Simulation summary

Formula, Space group, Case, experiment, Functional, Remark, Result
hexagonal copper(II) sulphide, "P63/mmc, hexagonal", -, -, RPA@r2SCAN, -, energy difference ΔE with respect to the C2/m phase 83.81 meV atom⁻¹
In3Ga4NAs6, R3m, -, -, PBEsol, -, electronic density of states near the Fermi level (within about 0.4 eV) 0.103 states/eV per atom
triclinic Ag5PdAl, "P1, triclinic", P = 4 GPa, -, LDA, -, electronic density of states near the Fermi level (within about 0.2 eV) 0.303 states/eV per atom
triclinic C30H20OTe, "P-1, triclinic", -, -, r2SCAN+D3(BJ), -, calculated minimum direct band gap 1.538 eV
monoclinic Co6Al5Ga3, "Pm, monoclinic", "ordered, space group Pm, 75% unlike pairs", -, PET-OMat-S (machine-learned potential), -, cell volume per atom 13.1 Å³ per atom
stillwellite-type lead borophosphate, -, P = 1.5 GPa, -, HSE06, -, calculated band-gap energy 6.12 eV
rhombohedral SiBiTe3, "R-3, rhombohedral", -, -, PBEsol+D3(BJ), -, cell volume per atom 30.1 Å³ per atom
monoclinic CoMo2Si2, "C2/m, monoclinic", keeping the CoTi2Si2 lattice, -, r2SCAN, -, mean NN distance 2.358 angstrom; first-shell ⟨d⟩ at the Mo site 2.690 angstrom
monoclinic Zr2SnS4Te2, "Cm, monoclinic", -, -, LDA, -, calculated band-gap energy 0.00 eV
trigonal BaHfAs2O8, "P-3m1, trigonal", -, -, CHGNet 0.3.0 (machine-learned potential), -, bulk modulus B_0 54 GPa
AgGaSe2, Ibam, -, "AgGaSe2 (I-42d): formation enthalpy = -239.4 kJ/mol (298 K, EMF)", SCAN, doubtful: it includes the strain energy of another functional's geometry, enthalpy of formation -0.39 eV atom⁻¹
orthorhombic molybdenum tetraboride, "Immm, orthorhombic", -, -, PBEsol, -, electronic density of states near the Fermi level (within about 0.2 eV) 0.080 states/eV per atom; G_H 252.8 GPa; E_VRH 588.3 GPa; Poisson's ratio (Voigt–Reuss–Hill average) 0.164; isotropic aggregate V_P 10.68 km/s; isotropic aggregate V_S 6.769 km/s